Calculated properties

When BaSrF2Cl2 (Imma, orthorhombic) is calculated with PBE+D3(BJ), the CBM effective mass is 0.59 m₀.
When a nanosheet of ordered Sb2Se1.5Te1.5 (Pm, monoclinic) (2-layer) is calculated with r2SCAN+D4, the CBM effective mass is 0.14 m₀.
When MgSn2Zn3S3Se3 (P31m, trigonal) is calculated with PBE+D3(BJ) (remark: doubtful), the CBM effective mass is 0.47 m₀.
When Sn7ZnO8 (Cm) is calculated with PBE+D3(BJ), the CBM effective mass is 0.28 m₀.
When ZnGeSn2O6 (R3, rhombohedral) is calculated with PBEsol, the CBM effective mass is 1.23 m₀.
We ran PBEsol on Cs3P2Br9 (P-3m1, trigonal) (remark: doubtful) and found that its CBM effective mass is 0.34 m₀.
We ran PBE+D3(BJ) on a sheet of WSSe (R3m) (2 layers) (remark: doubtful) and found that its CBM effective mass is 0.64 m₀.
We ran LDA on rock-salt lithium bromide and found that its CBM effective mass is 0.34 m₀.
We ran PBEsol on YScInN3 (Imm2, orthorhombic) and found that its CBM effective mass is 0.38 m₀.
We ran rev-vdW-DF2 on Ge4S2TeSe (Pc, monoclinic) and found that its CBM effective mass is 0.31 m₀.
We ran r2SCAN on ordered Hf0.5Zr0.5O2 (I4_1/a, tetragonal) and found that its CBM effective mass is 0.90 m₀.
We ran PBEsol on ZnCd3TeSe2S (Cm, monoclinic) and found that its CBM effective mass is 0.07 m₀.
We ran LDA on a sheet of W2S3Se (Pm) (1 layer) and found that its CBM effective mass is 0.26 m₀.
When AlB2P3 (I-4m2, tetragonal) is calculated with PBE (remark: doubtful), the CBM effective mass is 0.36 m₀.
When AuCuO4F2 (C2, monoclinic) is calculated with r2SCAN+D3(BJ), the CBM effective mass is 0.97 m₀.
We ran r2SCAN on HfZrGeTiO8 (P2, monoclinic) (remark: doubtful) and found that its CBM effective mass is 1.36 m₀.
We ran rVV10 on Ge4STe2Se (Pm, monoclinic) (remark: doubtful) and found that its CBM effective mass is 0.21 m₀.
We ran PBEsol on InAlB4N6 (Cm, monoclinic) (remark: doubtful) and found that its CBM effective mass is 0.84 m₀.
We ran PBE+U on Ca2ZrTiO6 (C2/m, monoclinic) and found that its CBM effective mass is 0.86 m₀.
We ran r2SCAN+D3(BJ) on a sheet of Bi2Sb2SeTe5 (Pm) (1 layer) and found that its CBM effective mass is 0.12 m₀.
When Pb4S2SeTe (R3m) is calculated with PBE (remark: doubtful), the CBM effective mass is 0.15 m₀.
We ran PBEsol on Cd4Te3Se (P-43m) and found that its CBM effective mass is 0.05 m₀.
We ran PBE+D3(BJ) on CaCdZn2Br8 (P-1) and found that its CBM effective mass is 0.30 m₀.
When ordered Ge0.5Si0.5O2 (P321, trigonal) is calculated with PBE, the CBM effective mass is 0.58 m₀.
We ran PBE on Pb2TiSnO6 (Fm-3m, cubic) and found that its CBM effective mass is 0.30 m₀.
When Zn6MoWN8 (Pm) is calculated with rev-vdW-DF2, the CBM effective mass is 1.44 m₀.
We ran PBE on Sc3InGaN5 (Cm) and found that its CBM effective mass is 0.46 m₀.
When SrPbZrTiO6 (Pmm2, orthorhombic) is calculated with PBE (remark: doubtful), the CBM effective mass is 0.83 m₀.
We ran PBE+D3(BJ) on ordered AlAs0.25Sb0.75 (R3m, rhombohedral) and found that its CBM effective mass is 0.11 m₀.
When Mg3Zn2CdS3Se3 (P31m, trigonal) is calculated with PBEsol, the CBM effective mass is 0.15 m₀.
When a nanosheet of germanium monoxide (GeO) (P4/nmm, tetragonal) (3-layer) is calculated with r2SCAN+rVV10, the CBM effective mass is 0.39 m₀.
We ran PBE on HfZrSiGeO8 (Pm) and found that its CBM effective mass is 0.86 m₀.